{"compound": "LiGaVS4", "space_group": "Imma", "system": "+3% biaxial strain in the (100) plane", "method": "PBE", "N(E) within ~0.4 eV of EF [states/eV per atom]": 0.427, "spin polarisation of the electronic states near the Fermi level [%]": 68.31, "maximum site-projected spin moment [μ_B]": 1.133}
{"compound": "H2MnFeO4", "space_group": "Pmc2_1", "system": "uniaxial ε_[010] = -1.5%, ε⊥ = 0", "method": "r2SCAN", "N(E) within ~0.4 eV of EF [states/eV per atom]": 0.226, "spin polarisation of the electronic states near the Fermi level [%]": -100, "maximum site-projected spin moment [μ_B]": 3.987, "total energy per atom referenced to zero strain [meV per atom]": 1.413, "uniaxial stress σ (positive in tension) [GPa]": -2.767}
{"compound": "vanadium niobium oxide VNbO4", "space_group": "Pc", "method": "PBE", "N(E) within ~0.4 eV of EF [states/eV per atom]": 0.373, "spin polarisation of the electronic states near the Fermi level [%]": 82.54, "maximum site-projected spin moment [μ_B]": 1.692}
{"compound": "Ta3MoS8", "space_group": "Immm", "system": "at 20 GPa", "method": "PBE", "N(E) within ~0.4 eV of EF [states/eV per atom]": 0.482}
{"compound": "W3NbGeSi7", "space_group": "I4mm", "method": "LDA", "N(E) within ~0.4 eV of EF [states/eV per atom]": 0.243}
{"compound": "Co8Ge5Si3", "space_group": "R3", "system": "+6.75% shear strain between [0001] and [1-100]", "method": "SCAN", "N(E) within ~0.4 eV of EF [states/eV per atom]": 0.438}
{"compound": "ζ-FeZn13", "system": "+1.6% biaxial strain in (001), no Poisson relaxation", "method": "PBE", "N(E) within ~0.4 eV of EF [states/eV per atom]": 0.287}
{"compound": "zirconium titanium silicide ZrTiSi4", "space_group": "C2/m", "system": "(010) in-plane biaxial strain of +0.5%", "method": "TPSS", "N(E) within ~0.4 eV of EF [states/eV per atom]": 0.307}
{"compound": "tantalum tin sulfide TaSn4S10", "space_group": "P-3m1", "system": "ε_[1-100] = +1.6%, uniaxial", "method": "r2SCAN", "N(E) within ~0.4 eV of EF [states/eV per atom]": 0.167}
{"compound": "Ti2NbCN2", "space_group": "Amm2", "system": "-1% biaxial strain in the (100) plane", "method": "r2SCAN", "N(E) within ~0.4 eV of EF [states/eV per atom]": 0.361, "total energy per atom referenced to zero strain [meV per atom]": 5.042, "half-trace of the in-plane stress tensor (compression negative) [GPa]": -7.733}
{"compound": "FeZnSSe", "space_group": "Cm", "system": "+2.4% biaxial strain in the (001) plane, other dimensions held", "method": "vdW-DF-cx", "remark": "doubtful", "N(E) within ~0.4 eV of EF [states/eV per atom]": 0.724}
{"compound": "tin silicide Sn3Si5", "space_group": "Cm", "system": "uniaxial ε_[100] = -3.6%, ε⊥ = 0", "method": "LAK", "remark": "doubtful", "N(E) within ~0.4 eV of EF [states/eV per atom]": 0.077}
{"compound": "tantalum tungsten nitride Ta5WN6", "space_group": "Cm", "method": "PBEsol", "N(E) within ~0.4 eV of EF [states/eV per atom]": 0.255}
{"compound": "platinum nickel silicide Pt3NiSi4", "space_group": "Pmc2_1", "system": "(001) in-plane biaxial strain of +1.5%", "method": "r2SCAN+rVV10", "N(E) within ~0.4 eV of EF [states/eV per atom]": 0.279}
{"compound": "tantalum tungsten molybdenum sulfide TaWMo2S8", "space_group": "P3m1", "system": "using the TaWMo2Se8 cell parameters", "method": "LDA", "remark": "doubtful", "N(E) within ~0.4 eV of EF [states/eV per atom]": 0.190}
{"compound": "tantalum niobium molybdenum sulfide TaNbMo2S8", "space_group": "Pm", "method": "rVV10", "N(E) within ~0.4 eV of EF [states/eV per atom]": 0.535}
{"compound": "Pt4Bi7Sb", "space_group": "R3", "system": "+0.8% biaxial strain in the (0001) plane", "method": "PBEsol", "N(E) within ~0.4 eV of EF [states/eV per atom]": 0.349, "total energy per atom referenced to zero strain [meV per atom]": 1.094, "half-trace of the in-plane stress tensor (compression negative) [GPa]": 0.835}
{"compound": "niobium tungsten molybdenum sulfide NbWMo2S8", "space_group": "P-6m2", "system": "under an applied pressure of 1.5 GPa", "method": "GFN1-xTB (tight binding)", "N(E) within ~0.4 eV of EF [states/eV per atom]": 0.251}
{"compound": "lanthanum vanadium oxide LaVO3", "space_group": "Pnma", "system": "(001) in-plane biaxial strain of -1%", "method": "PBE", "N(E) within ~0.4 eV of EF [states/eV per atom]": 0.491, "spin polarisation of the electronic states near the Fermi level [%]": 96.04, "maximum site-projected spin moment [μ_B]": 1.752, "total energy per atom referenced to zero strain [meV per atom]": 2.044, "half-trace of the in-plane stress tensor (compression negative) [GPa]": -2.401, "measured": "unstrained LaVO3 (Pnma): ordered moment 1.2 μB (for V)"}
{"compound": "Ti2Pt2GeSi", "space_group": "Pmn2_1", "system": "ε_[010] = +0.5%, uniaxial", "method": "PBEsol", "remark": "doubtful: the average over energy may be far from the value at the Fermi level itself, and can even change the other way", "N(E) within ~0.4 eV of EF [states/eV per atom]": 0.442}
{"compound": "tungsten molybdenum nitride WMoN2", "space_group": "P3m1", "system": "(0001) in-plane biaxial strain of +1.2%", "method": "r2SCAN", "N(E) within ~0.4 eV of EF [states/eV per atom]": 0.685}
{"compound": "spinel-type Fe2AlO4", "system": "(111) in-plane biaxial strain of -1.5%", "method": "PBEsol", "N(E) within ~0.4 eV of EF [states/eV per atom]": 0.469, "spin polarisation of the electronic states near the Fermi level [%]": -58.61, "maximum site-projected spin moment [μ_B]": 3.854, "total energy per atom referenced to zero strain [meV per atom]": 4.667, "half-trace of the in-plane stress tensor (compression negative) [GPa]": -4.803}
{"compound": "MgAl2 intermetallic", "space_group": "Cmmm", "method": "r2SCAN", "N(E) within ~0.4 eV of EF [states/eV per atom]": 0.359, "relative energy E_rel (reference: I4/mmm ordering) [meV per atom]": -8.968}
{"compound": "tin sulfide Sn6S", "space_group": "P-31c", "method": "rev-vdW-DF2", "N(E) within ~0.4 eV of EF [states/eV per atom]": 0.517}
{"compound": "aluminum iodide AlI", "space_group": "C2/m", "method": "LDA", "N(E) within ~0.4 eV of EF [states/eV per atom]": 0.267}
{"compound": "Ge3Si2C", "space_group": "Cm", "system": "strained +1.5% in shear between [001] and [010]", "method": "r2SCAN", "remark": "doubtful: the cell's symmetry or starting geometry may have kept it from a lower structure", "N(E) within ~0.4 eV of EF [states/eV per atom]": 0.088}
{"compound": "lithium manganese oxide LiMn4O8", "space_group": "R-3m", "system": "uniaxial ε_[0001] = +2%, ε⊥ = 0", "method": "PBEsol", "remark": "doubtful", "N(E) within ~0.4 eV of EF [states/eV per atom]": 0.312, "spin polarisation of the electronic states near the Fermi level [%]": -98.72}
{"compound": "Ag9InSn2 intermetallic", "space_group": "P-6m2", "system": "(11-20) in-plane biaxial strain of +2.4%", "method": "PBEsol", "N(E) within ~0.4 eV of EF [states/eV per atom]": 0.313}
{"compound": "RuCoSi4", "space_group": "R-3m", "system": "at 8 GPa", "method": "PBEsol", "N(E) within ~0.4 eV of EF [states/eV per atom]": 0.374}
{"compound": "Ta3V7Si6", "space_group": "P-62m", "method": "PBE", "N(E) within ~0.4 eV of EF [states/eV per atom]": 0.756}
{"compound": "Zr2Nb4C3N3", "space_group": "P3m1", "method": "PBEsol", "N(E) within ~0.4 eV of EF [states/eV per atom]": 0.298}
{"compound": "Ge2Si4C", "space_group": "Cm", "system": "-3% biaxial strain in (010), no Poisson relaxation", "method": "GFN1-xTB (tight binding)", "N(E) within ~0.4 eV of EF [states/eV per atom]": 0.102}